{"compound": "La3GdAsP7", "space_group": "Cc", "method": "PBE+U", "lattice parameter a [Å]": 12.50, "b lattice parameter [Å]": 13.95, "unit-cell parameter c [Å]": 8.836, "β (conventional cell) [degrees]": 134.8}